Pb-doped InGaZnO$_4$ (R3m, 11.1% of In sites substituted, 1.4×10²¹ cm⁻³), crystal with separate Ga and Zn layers, neutral dopants in a periodic supercell, undoped r2SCAN lattice parameters, without SOC by TASK on r²SCAN geometries (remark: not checked against measurements) -> calculated band center of the majority-spin Pb s states within the gap relative to E$_{VBM}$ 1.51 eV, calculated lower band edge of the majority-spin Pb s defect band within the gap, above E$_V$ 1.26 eV, calculated top of the majority-spin Pb s level in the gap above the valence band edge 1.57 eV, filling of the majority-spin lead s level in the gap 100 %, on-site Pb contribution to the majority-channel Pb s state in the forbidden gap 36 %